{"formula": "Pr3WO6(BO3)", "sg": "P6_3", "xc": "r2SCAN", "static dielectric constant κ": 14.6}
{"formula": "Ca2MnSbO6", "sg": "P2_1/m", "xc": "r2SCAN+U and HSE06", "static dielectric constant κ": 17.7}
{"formula": "pyrochlore Lu2V2O7", "sg": "Fd-3m", "xc": "PBEsol+U", "static dielectric constant κ": 96.9}
{"formula": "La4Ga6O15", "sg": "Ima2", "xc": "r2SCAN", "static dielectric constant κ": 21.1}
{"formula": "Sr3LaMnCrO8", "sg": "Amm2", "xc": "r2SCAN+U and HSE06", "static dielectric constant κ": 19.5}
{"formula": "SrCaCo(PO4)2", "sg": "P-1", "xc": "PBEsol+U", "static dielectric constant κ": 9.5}
{"formula": "SrCu3O4", "sg": "Cmmm", "xc": "r2SCAN and HSE06", "static dielectric constant κ": 9.2}
{"formula": "ordered Ba0.5Sr0.5WO4", "sg": "I-4m2", "xc": "r2SCAN", "static dielectric constant κ": 6.9}